DFT results

Formula, Space group, Functional, Color coordinate L*, CIELAB a*, Yellowness (b*), Chroma in the CIE L*a*b* colour space
ZnCu2Zr3, Fd-3m, DFT (r2SCAN), 83, -3, 10, 10